[DFT-PBEsol] rhombohedral Al4 Co1 Ni2 (space group #166), (0001) facet, thickness t = 19.4 Å: specific surface energy = 1.77 J m⁻²
[DFT-r2SCAN] CuH3NCl (space group I213), S substituting for Cl, 1 in 8: substitutional energy = 1.81 eV
[HISS] rhombohedral Al4 As4 In1 Sb1 (space group #160), (11-20) facet, thickness t = 6.2 Å: electron affinity = 4.74 eV
[optB86b-vdW] tetragonal SrTiO3 (space group I4/mcm), Pb substituting for Sr, 1 in 8 (remark: doubtful: it includes the strain energy of another functional's geometry): substitutional energy = 4.35 eV
[MACE-MPA-0 (machine-learned potential)] monoclinic Cu1 Mg4 Ni3 (space group #12): volume = 14.6 Å^3/atom
[DFT-r2SCAN] trigonal Al1 Bi1 Cs1 H1 (space group #156): bulk modulus = 24 GPa
[DFT-PBEsol] D019 MoIr3, Ag-for-Ir substitution, 1 out of 18: substitutional energy = 2.09 eV
[DFT-r2SCAN] rhombohedral Cd8 S1 Se1 Te6 (space group #160), neutral S-on-Te antisite defect (site 3 of 6), simulation box of 48 atoms: average outward relaxation of the first-neighbor shell around the defect = -0.227 Å, maximum atomic displacement in the host lattice = 0.268 Å
[DFT-r2SCAN] tetragonal Cr2 Pd9 Zn1 (space group #123), Mo-for-Cr substitution, 1 out of 8 (remark: not the ground state; doubtful): total magnetization of the cell = 20.66 μB
[r2SCAN+rVV10] tetragonal Al2 Co2 Ti1 (space group #107), (1 0 0) facet, thickness t = 11.2 Å: N(E) within ~0.2 eV of E_F = 0.436 states/eV per atom, spin polarisation in the vicinity of the Fermi level = 33.45 %, largest single-site spin moment (m_max) = 1.746 μB
[DFT-PBEsol] trigonal As1 Rh1 Sc1 (space group #157), Si-for-As substitution (next to 6 Rh and 3 Sc), 1 out of 9: N(E) within ~0.4 eV of E_F = 0.622 states/eV per atom
[DFT-r2SCAN] V2CoPd (space group P4/mmm), (110) surface, 7.4 Å film: work function Φ = 4.30 eV
[DFT-r2SCAN] orthorhombic Cd3 Mg1 Se1 Te3 (space group #38): calculated largest eigenvalue gap in the neighborhood of the Fermi level = 1.180 eV, calculated E_LUMO − E_HOMO = 1.180 eV
[mTASK] triclinic Fe1 O5 P1 Zn1 (space group #2): largest single-site spin moment (m_max) = 4.274 μB
[DFT-PBEsol] monoclinic Cd2 Ga1 Li1 S3 Se1 (space group #8): volume = 23.1 Å^3/atom
[DFT-PBEsol] trigonal Co3 Fe1 Pd2 (space group #164): volume = 12.2 Å^3/atom
[DFT-HSE06] tetragonal Ag1 Bi1 Mg1 (space group #129), Se-for-Bi substitution, 1 out of 8: N(E) within ~0.4 eV of E_F = 0.196 states/eV per atom
[HSE06+D3(BJ)] monoclinic F12 Hg2 Mn1 Tc1 (space group #12) (remark: doubtful): magnetic moment = 0.25 Bohr magnetons per atom
[WC] SnHg3Se4 (space group I-42m): wavenumber of the lowest-lying optical phonon at the Brillouin zone centre (negative if imaginary) = 13.93 cm-1
[DFT-r2SCAN] NbV5CoRh (space group Pmm2): bulk modulus = 223 GPa
[DFT-HSE06] Ga4N3P (space group I-42m), neutral N vacancy (site 2 of 2), 32-atom cell, from the pure elements (remark: doubtful: it includes the strain energy of another functional's geometry): E_form = 2.39 eV
[vdW-DF2] Ga3BN3P (space group P3m1), (11-20) surface, 4.8 Å film: ionization potential = 5.79 eV
[optPBE-vdW] BaCa3Ge2 (space group Pmc21) (remark: doubtful: the gap is so narrow that the bands may be inverted): average electron effective mass = 0.16 m₀
[MACE-MPA-0 (machine-learned potential)] monoclinic C1 Ga2 La2 Ru2 (space group #12): formation energy from the elements = -0.55 eV per atom
[DFT-r2SCAN] orthorhombic Hg1 Pb7 Te8 (space group #47), neutral Pb vacancy (site 2 of 4), simulation box of 32 atoms: average outward relaxation of the first-neighbor shell around the defect = 0.001 Å, maximum atomic displacement in the host lattice = 0.182 Å
[DFT-HSE06] rhombohedral C4 N1 Nb5 (space group #166), neutral C vacancy (site 2 of 2), 40-atom supercell, referenced to the pure elements (remark: doubtful: it includes the strain energy of another functional's geometry): E_form = 0.28 eV
[DFT-r2SCAN] rhombohedral Fe3 Ga2 (space group #166), (11-20) facet, thickness t = 8.1 Å: N(E) within ~0.2 eV of E_F = 0.519 states/eV per atom, spin polarisation in the vicinity of the Fermi level = -38.18 %, largest single-site spin moment (m_max) = 2.846 μB
[DFT-r2SCAN] hexagonal C1 Ga2 Mo2 (space group #194), Re-for-Mo substitution, 1 out of 16: N(E) within ~0.4 eV of E_F = 0.377 states/eV per atom
[DFT (LDA)] rhombohedral In1 Sb1 Se2 (space group #166), (11-20) facet, thickness t = 6.2 Å (remark: doubtful: it includes the strain energy of another functional's geometry): specific surface energy = 0.57 J m⁻²
[optB88-vdW] orthorhombic Ge1 In2 O1 (space group #43) (remark: doubtful: the average over energy may be far from the value at the Fermi level itself, and can even change the other way): N(E) within ~0.4 eV of E_F = 0.150 states/eV per atom
[DFT-r2SCAN] Zn2SnGeO6 (space group R3): volume = 10.4 Å^3/atom
[r2SCAN-L] tetragonal Ag2 Al2 La1 (space group #129): N(E) within ~0.4 eV of E_F = 0.609 states/eV per atom